formula; space group; system; functional; result; lab value
silver; Fm-3m, #225; under 4 GPa pressure; PBEsol; "density of states within about 0.2 eV of the Fermi energy 0.257 states/eV per atom; ⟨vF⟩ 14.36 10⁵ m/s; melting point 1411 K"; Ag (fcc, Fm-3m) at ambient pressure: melting point 960.5 °C, or 1233.7 K (in vacuum or in graphite crucible)
CaCdF4; P4/nmm; -; PBE+D3(BJ); "mass density 4.322 g cm⁻³; mean nearest-neighbour (NN) spacing 2.224 Å; cell length a 4.322 Å; lattice constant c 9.397 Å; ⟨d⟩ from the Cd site to its 5 NNs 2.180 Å"; -